DFT results

When the Sc3CoIn(10-10) surface (No. 194) (5.9 Å thick) is calculated with r²SCAN+rVV10, the workfunction is 3.72 eV. When Pb substituting for In in NaInSe2 (R-3m) (1 in 7) is calculated with LAK, the net spin magnetisation per cell is 1 Bohr magnetons and the largest local magnetic moment (spin contribution) is 0.087 Bohr magnetons.